First-principles data

crystal & symmetry & system & method & remark & result \\
\hline
dissociation of adsorbed SiH$_{2}$I$_{2}$ into SiHI$_{2}$* and H* on Si-terminated MoSi$_{2}$(112) (tetragonal phase) bearing 1.8 C$_{6}$H$_{6}$ per nm² & - & surface cell area 1.65 nm² & optB88-vdW//rev-vdW-DF2 & the same calculation in rev-vdW-DF2 missed its lab check on clean surfaces' barriers; an adsorbed state may be short-lived & reverse reaction barrier with respect to separately adsorbed products 1.27 eV \\
gaseous Zn(SiMe3) & - & name: (trimethylsilyl)zinc & binary-encounter-Bethe (BEB) theory on G0W0 levels//ωB97X-D3(BJ) & not checked against measurements & k$_{iz}$ (Maxwellian, T$_{e}$ = 2 eV) 1.4e-15 m³/s; k$_{iz}$ (Maxwellian, T$_{e}$ = 3 eV) 7e-15 m³/s; k$_{iz}$ (Maxwellian, T$_{e}$ = 5 eV) 3.3e-14 m³/s; k$_{iz}$ (Maxwellian, T$_{e}$ = 10 eV) 1.4e-13 m³/s \\
oxidative addition reaction MoBr$_{4}$ + HI → MoHBr$_{4}$I in the gas phase & - & - & ωB97X-D3(BJ) & - & q$_{Hirshfeld}$(Mo) in the first reactant 0.49 e; second reactant's reacting I–H bond length 1.61 angstrom; Mayer bond order of the reacting I-H bond in the second reactant 0.99; q(I) (Hirshfeld, second reactant) -0.06 e \\
the gas-phase ion-pair formation e⁻ + S(OiPr)2 → S(OiPr)⁻ + OiPr⁺ (rearranged) + e⁻ & - & - & ωB97M-V//ωB97X-D3(BJ) & not checked against measurements & thermodynamic energy threshold E$_{thr}$ at 0 K 6.70 eV \\
hydroxylated monoclinic HfO$_{2}$(001), with 7.6 bridging OH per nm² & - & reaction O-H* + O-BCl2* → (O)2BCl* + HCl (later ligand exchange; following O-H* + BCl3 → O-BCl2* + HCl; the grafted B is bonded to two O of the surface), 1.06 nm² supercell & r2SCAN+rVV10 & the initial surface has a lower form & pre-reaction HOMO level of the slab relative to E$_{vac}$ -7.47 eV; lowest unoccupied orbital energy of the unreacted slab on the vacuum scale -3.07 eV \\
amorphous form of In$_{2}$O$_{3}$ & - & O atom (bonded to 4 In; 2.73 Å from the defect) at an O vacancy holding one H (charge -1; as H on metal; the missing O was bonded to 3 In; nearest metals In at 1.7 Å, In at 1.9 Å, In at 2.2 Å, In at 3.3 Å and In at 3.7 Å) & HSE06 on r2SCAN geometries & such values missed their lab check; a learned potential made the glass; the structure isn't a minimum in HSE06; it may ionize in a larger cell; metals trap two of the electrons, and in HSE06 such forms are almost never as stable as charge +1 & ¹⁷O quadrupolar coupling constant C_Q 2.40 MHz \\
Mo2C & Pbcn & S migration by the interstitial mechanism, at rest S takes a site of C and pushes that atom out & r2SCAN+rVV10 on rescaled r2SCAN geometries & not checked against measurements; the lowest interstitial has a host atom off its site, which may take a high barrier to reach; in the undisturbed crystal it would dissolve less, bind to vacancies more strongly and perhaps move faster; reaching this path from the most stable site may cost more & activation energy for migration in the (010) plane neglecting zero-point energy 2.38 eV; ZPE-corrected (010) in-plane migration barrier (ZPE from r2SCAN) 2.36 eV \\
amorphous InGaO_x (In/Ga = 2/1) & - & O atom (bonded to 3 In and 1 Ga; 3.28 Å from the defect) at an O vacancy (charge 0; the missing O was bonded to 2 In and 1 Ga; nearest metals In at 1.7 Å, In at 1.9 Å, Ga at 2.0 Å, In at 3.6 Å and In at 3.8 Å) & r²SCAN & such values missed their lab check; a learned potential made the glass & ¹⁷O quadrupolar coupling constant C_Q -4.58 MHz; EFG tensor asymmetry 0.62 \\
bare monoclinic ZrO2(-111) & - & ligand transfer O* + TiF4 → O-TiF3* + F*, which hands F to a top Zr atom (originally bonded to 6 O), 1.33 nm² cell & rev-vdW-DF2//r2SCAN+rVV10 & not checked against measurements & adsorption energy of the unreacted molecule (negative = exothermic) -2.35 eV; energy change from the separated reactants to the product -2.23 eV \\
amorphous WO$_{3}$ network & - & one He atom, diffusion bottleneck in a single cell, its center 3.65 Å from the closest atom of the guest-free glass, closest contact d(He–O) = 3.64 Å & rev-vdW-DF2 on r2SCAN+rVV10 geometries & not checked against measurements; a learned potential made the glass; its cells are open ones, with large voids; counted from a lower form of the glass; the top is approximate, as no saddle converged & bottleneck energy of the easiest diffusion path through the glass, relative to the most stable site 0.00 eV \\
AsNb & I4$_{1}$md & freestanding 0.69-nm-thick (100)-oriented thin film, 4 atomic layers thick, top surface covered by an ordered fluorine overlayer at 2.4 atoms nm⁻² & r²SCAN & - & F height above the topmost atom of the film 1.00 angstrom; smallest F adatom–Nb nearest-neighbour separation 2.29 angstrom \\
the gas-phase protolysis AlH(CH3)I + HI → AlHI2 + CH4 & - & - & transition-state theory with Eckart tunneling on ωB97M-V//ωB97X-D3(BJ) & this method missed its lab check on rates & log10 k at 100 °C (high-pressure limit, k in cm³ molecule⁻¹ s⁻¹) -16.9; log10 k at 200 °C (high-pressure limit, k in cm³ molecule⁻¹ s⁻¹) -16.2; log10 k at 300 °C (high-pressure limit, k in cm³ molecule⁻¹ s⁻¹) -15.7; log10 k at 400 °C (high-pressure limit, k in cm³ molecule⁻¹ s⁻¹) -15.3 \\